First-principles data

HSE06, as a correction to r²SCAN+rVV10 gives the (1 0 -1) Rb2WS4 surface (P21/m, monoclinic) (against: water) an ionisation energy by HSE06 of 5.17 eV and an electron affinity by HSE06 of 2.26 eV.

r²SCAN+rVV10 gives Ag2CdSiTe2Se2 (C2, monoclinic) a net moment of 0.00 μB/atom.

r2SCAN meta-GGA predicts that SrPb2NdAlTi3O12 (C2/c, monoclinic) has a volume of 11.7 Å³/atom.

r2SCAN meta-GGA gives CsSr2LaRu4Ir4Si4As4 (P4mm, tetragonal) an energy of formation of -0.83 eV/atom.